Bi2Sb2As3P [Cm] / vdW-DF2 (remark: doubtful: it includes the strain energy of another functional's geometry) / mixing enthalpy with respect to Pm BiSbAs2 and Pm BiSbP2 3.744 meV/atom
Bi2Sb2AsP3 [Cm] / GGA-PBEsol / mixing enthalpy with respect to Pm BiSbAs2 and Pm BiSbP2 1.472 meV/atom